First-principles data

Compound  Symmetry  Theory  Remark  Formation enthalpy [eV/atom]
HfCuGe2  P4/nmm  MS-B86bl  doubtful: it includes the strain energy of another functional's geometry  -0.47
Hf3GaC  Cmcm  PET-OMat-S (machine-learned potential)  -  -0.71
B8P2As2BiSb3  Pm  PET-OMAD-S (machine-learned potential)  -  0.24
YAlN2  Pna2_1  DFT (LDA)  doubtful: it includes the strain energy of another functional's geometry  -1.72
TiRh5  Cmmm  DFT-PBEsol  -  -0.41
Na2LiCoH6  Fm-3m  hybrid DFT (HSE06)  -  -0.33
Cu2HgSiSSe3  Cm  MS-PBEl  doubtful: it includes the strain energy of another functional's geometry  -0.25
ordered LiIn0.5Ga0.5S2  I-4  hybrid DFT (HSE06)  -  -1.10
BaPdCuSi  R3m  DFT (LDA)  doubtful: it includes the strain energy of another functional's geometry  -0.49
Ba4AuPSeS  Pm  hybrid DFT (HSE06)  -  -1.58
KCdSbCl6  P312  DFT (r2SCAN)  -  -1.41
CaBiO3  R3  PBEsol+D3(BJ)  doubtful: it includes the strain energy of another functional's geometry  -2.01
Fr4NaAg3S4  C2/m  DFT (r2SCAN)  -  -0.84
Ti5NbCo4  P4/mmm  DFT-PBEsol  -  -0.32
Mg4Hg6Te5S3Se2  C2  PET-OMAD-S+D3(BJ) (machine-learned potential)  -  -0.47
NdTeCl  P4/nmm  DFT (r2SCAN)  -  -2.19